formula, space group, system, functional, result
K4GaBr5, I4, +2% biaxial strain in the (001) plane, PBEsol, average volume per atom 35.2 Å3/atom
intermetallic Ir2MnAl, P4/mmm, -, r2SCAN, density of states within about 0.2 eV of the Fermi energy 0.504 states/eV per atom; avg. Fermi velocity v_F 3.855 10⁵ m/s; spin polarization ratio near the Fermi energy 78.96 %; largest atomic spin magnetic moment 3.904 μB
La3MnSb (lanthanum manganese antimonide), P4mm, -, MACE-MPA-0 (machine-learned potential), Voigt–Reuss–Hill shear modulus 14.89 GPa; Young's modulus (Voigt–Reuss–Hill average) 39.17 GPa; second-order elastic constant C11 39.45 GPa; second-order elastic constant C12 27.06 GPa; second-order elastic constant C13 35.98 GPa; second-order elastic constant C33 61.82 GPa
Ca2MoSeO8, I-4, -, HSE06+BSE, lowest direct exciton binding energy 1.968 eV; lowest bright exciton energy 4.125 eV; n at 589 nm including e–h interaction 2.002